We ran SOGGA11-X on Au2 H1 P1 S4 (#1) (+3% biaxial strain in the (001) plane) and found that its theoretical E_gap is 4.94 eV.

When O8 Si3 W1 (#71) is calculated with hybrid DFT (HSE06), the enthalpy of formation is -2.34 eV atom⁻¹.

When ScYN2 (Pmm2) is calculated with TASK (remark: doubtful), the effective mass of electrons is 0.26 m_0.

We ran revTPSS on Ba1 Cu1 Mg1 (#187) and found that its N(E) within ~0.2 eV of EF is 0.670 states/eV per atom and its mean Fermi speed is 4.940 10⁵ m/s.

When Cu1 Ta2 (#69) is calculated with DFT-PBEsol, the volume is 15.7 Å³ per atom.

When chalcopyrite ZnSiAs2 (at 6 GPa) is calculated with PET-MAD-S 1.6 (machine-learned potential), the volume is 20.0 Å³ per atom.

We ran DFT (LDA) on Hf3 Te2 (#139) and found that its volume is 23.2 Å³ per atom.

We ran TASK on Hg2SiSeS3 (P1) and found that its theoretical E_gap is 2.07 eV.